Computed values

Calculations on the (11-20) face of trigonal PtNiAgAl3 intermetallic (space group P3m1) (d_slab = 8.6 Å) with PET-OMat-S (machine-learned potential) yield a surface energy of 1.2 J/m².

Calculations on the (100) face of tetragonal LaNi9In2 intermetallic (space group P4/mbm) (d_slab = 4.1 Å) with r²SCAN+rVV10 yield a surface energy of 2.1 J/m².

With LDA, we obtain for the (10-10) face of trigonal TaNbW4 intermetallic (space group P-3m1) (d_slab = 11.7 Å) (remark: doubtful: it includes the strain energy of another functional's geometry) a surface energy of 3.9 J/m².

Calculations on the (110) face of tetragonal NbRuCu intermetallic (space group I4mm) (d_slab = 11.4 Å) with PBEsol yield a surface energy of 2.2 J/m².

With r²SCAN+SOC, we obtain for the (100) face of tetragonal HfNbSn intermetallic (space group I4/mmm) (d_slab = 4.0 Å) (remark: doubtful: it includes the strain energy of another functional's geometry) a surface energy of 2.0 J/m².

Calculations on the (110) face of tetragonal Rh4CuAl5 intermetallic (space group P4/mmm) (d_slab = 8.4 Å) with optB88-vdW (remark: doubtful: it includes the strain energy of another functional's geometry) yield a surface energy of 1.8 J/m².

With EAM (force field), we obtain for the (100) surface of Ag9Cu (space group C2/m) (9.9 Å film) a surface energy of 0.9 J/m².

With r²SCAN+SOC, we obtain for the (11-20) surface of Ti3WAl2C2 (space group P3m1) (4.5 Å film) (remark: doubtful: it includes the strain energy of another functional's geometry) a surface energy of 2.7 J/m².

Calculations on the (110) face of orthorhombic hafnium manganese nitride (Hf3MnN) (space group Cmcm) (d_slab = 9.3 Å) with r²SCAN (remark: doubtful) yield a surface energy of 1.8 J/m².

With PBEsol, we obtain for the (0001) surface of Ti2TaMo2 (space group R-3m) (9.2 Å film) a surface energy of 2.5 J/m².

Calculations on the (010) face of monoclinic zirconium tantalum tungsten carbide (ZrTaW2C4) (space group P2_1/m) (d_slab = 7.8 Å) with PBEsol yield a surface energy of 3.2 J/m².

Calculations on the (11-20) face of rhombohedral YNi4ZnSn2 intermetallic (space group R-3m) (d_slab = 10.5 Å) with HSE06 (remark: doubtful: it includes the strain energy of another functional's geometry) yield a surface energy of 1.3 J/m².

With r²SCAN, we obtain for the (100) face of tetragonal KNaSmTaO5 (space group P4/nmm) (d_slab = 11.3 Å) a surface energy of 0.8 J/m².

With TM, we obtain for the (100) face of triclinic Ag8Cu intermetallic (space group P-1) (d_slab = 9.4 Å) (remark: doubtful: it includes the strain energy of another functional's geometry) a surface energy of 1.4 J/m².

With PBEsol, we obtain for the (10-10) face of trigonal barium vanadium cobalt oxide (BaV2CoO8) (space group P-3) (d_slab = 4.5 Å) a surface energy of 0.5 J/m².

Calculations on the (10-11) face of rhombohedral Au4Zn intermetallic (space group R-3m) (d_slab = 7.5 Å) with r²SCAN yield a surface energy of 0.9 J/m².

Calculations on the (010) surface of In2GaP2Sb (space group Imm2) (12.5 Å film) with r²SCAN yield a surface energy of 0.7 J/m².

With MEAM (force field), we obtain for the (110) face of tetragonal PtNi5 intermetallic (space group P4/mmm) (d_slab = 3.6 Å) a surface energy of 1.9 J/m².

With HSE06, we obtain for the (101) face of tetragonal Y2Au2Sn intermetallic (space group P4_2/mnm) (d_slab = 10.7 Å) (remark: doubtful: it includes the strain energy of another functional's geometry) a surface energy of 1.0 J/m².

With PBEsol, we obtain for the (0001) face of rhombohedral NiAl6 intermetallic (space group R-3) (d_slab = 11.2 Å) a surface energy of 1.0 J/m².

With rVV10, we obtain for the (110) surface of MnAlSi (space group I4mm) (10.6 Å film) a surface energy of 1.9 J/m².

Calculations on the (110) surface of RuIr4 (space group I4/m) (17.1 Å film) with HSE06 (remark: doubtful: it includes the strain energy of another functional's geometry) yield a surface energy of 3.7 J/m².

With r²SCAN, we obtain for the (010) face of orthorhombic SrCaAuZn intermetallic (space group Amm2) (d_slab = 4.3 Å) a surface energy of 0.6 J/m².

Calculations on the (100) face of D022 MoNi3 (d_slab = 7.1 Å) with HISS (remark: doubtful: it includes the strain energy of another functional's geometry) yield a surface energy of 2.8 J/m².

With HSE06, we obtain for the (10-10) surface of Cu4Al (space group P-3m1) (9.1 Å film) (remark: doubtful: it includes the strain energy of another functional's geometry) a surface energy of 1.2 J/m².

With MS0, we obtain for the (100) surface of CaMgGa2Al (space group I-4m2) (10.6 Å film) (remark: doubtful: it includes the strain energy of another functional's geometry) a surface energy of 1.0 J/m².

Calculations on the (100) face of orthorhombic BeZn4Se3Te2 (space group Imm2) (d_slab = 4.0 Å) with PBEsol yield a surface energy of 0.3 J/m².

Calculations on the (001) face of orthorhombic hafnium tantalum niobium germanide (Hf2TaNbGe2) (space group Immm) (d_slab = 14.7 Å) with N12 (remark: doubtful: it includes the strain energy of another functional's geometry) yield a surface energy of 2.1 J/m².

With HSE12, we obtain for the (10-10) face of rhombohedral MgAu4CuAl2 intermetallic (space group R-3m) (d_slab = 3.9 Å) (remark: doubtful: it includes the strain energy of another functional's geometry) a surface energy of 1.1 J/m².

Calculations on the (001) face of orthorhombic Y6Ru5Ag intermetallic (space group Immm) (d_slab = 14.3 Å) with PET-MAD-S 1.6 (machine-learned potential) yield a surface energy of 1.7 J/m².

Calculations on the (100) surface of CsAlTe2 (space group I4/mcm) (13.5 Å film) with HSE06 yield a surface energy of 0.2 J/m².

With r²SCAN, we obtain for the (010) face of barytocalcite BaCaC2O6 (d_slab = 10.4 Å) a surface energy of 0.8 J/m².